Simulation summary

| crystal | case | method | remark | result |
|---|---|---|---|---|
| polar orthorhombic Hf0.5Zr0.5O2 (space group 29) with a cation-site Sn fraction of 6.25% | (001) film, in-plane biaxial strain 0%, a single quasi-random Hf15Zr15Sn2O64 configuration | r2SCAN+rVV10 | not checked against measurements | mean static permittivity (at fixed strain) 22.8; static permittivity normal to the film (at fixed strain) 24.4; mean optical permittivity 4.88; static permittivity along the long axis a (at fixed strain) 19.6; static permittivity along b (at fixed strain) 24.3; static permittivity along the polar axis c (at fixed strain) 24.4 |
| gas-phase ion-pair dissociation e⁻ + B(SiCl3)Cl2 → B(SiCl3)Cl⁺ + Cl⁻ + e⁻ | - | B2GP-PLYP-D3(BJ)//ωB97X-D3(BJ) | not checked against measurements | thermochemical threshold energy at 0 K 8.74 eV |
| fcc Cu(111) / Mo-terminated W5Si3-type Mo5Si3(110) junction | lowest layer listed first, 12 and 2 surface cells matched, strain within 1.9%, close-packed rows parallel | GGA-PBEsol | the same calculation in r2SCAN missed its lab check; an idealized interface | work of adhesion (between the lower Cu and the upper Mo5Si3) 3.65 J/m² |
| the aqueous reaction H2O + SiF3(OAs(OH)2) → As(OH)3 + SiF3(OH) | undissociated molecules at 1 mol/L in pure water, no explicit solvent | ωB97M-V/SMD//B3LYP-D4 | checked against only a few measurements | Gibbs energy of reaction at 25 °C -2.4 kJ/mol; electronic energy of reaction 19.3 kJ/mol |
| reaction Al(C2H5)(Cp)* → Al(Cp)* + C2H5* on Al/Ni-terminated NiAl(110) | - | harmonic transition-state theory on RPBE//rev-vdW-DF2 | - | log10 of the forward rate constant in s⁻¹ (200 °C) 8.2; log10 of the forward rate constant in s⁻¹ (300 °C) 8.8; log10 of the forward rate constant in s⁻¹ (400 °C) 9.3; log10 of the backward rate constant in s⁻¹ (300 °C, per site at unit coverages) 6.3 |
| amorphous SiO2 with 1.4 free OH per nm² | etch step (*O)3SiF + HF(g) → (*O)2SiF2 + *OH (HF breaking the Si-O back bond), at the Si that starts bonded to F at 1.58, O at 1.62, O at 1.64 and O at 1.66 Å, whose 1.66 Å bond breaks, 1.45 nm² cell | HSE06-D3(BJ)//r2SCAN+rVV10 | r2SCAN+rVV10 missed its lab check on barriers; one patch of a glass that a learned potential made; one site of one small amorphous model; the surface is metastable, as it has a lower form | activation barrier (from the adsorbed state) 0.87 eV; transition-state energy (relative to the separated reactants) 0.46 eV; reverse barrier 2.34 eV |
| dissociative ionization of gas-phase AsH2I by electron impact to give AsHI⁺ + H + 2e⁻ | - | ωB97M-V//ωB97X-D3(BJ) | not checked against measurements | thermochemical threshold energy at 0 K 11.42 eV |
| Cp overlayer on the (111) face of platinum | A = 1.29 nm² | r2SCAN+rVV10//rev-vdW-DF2 | not checked against measurements; at best metastable in rev-vdW-DF2; a forced packing, past saturation | mean formation energy per adsorbate (3.9 per nm², against CH4(g) and H2(g)) 5.56 eV |